First-principles data

| Formula | Symmetry | Functional | Bulk modulus B [GPa] |
|---|---|---|---|
| cubic OsInBa2O6 | Fm-3m, No. 225 | r2SCAN | 161 |
| Sr4Pt3P | Pmm2 | r2SCAN | 51 |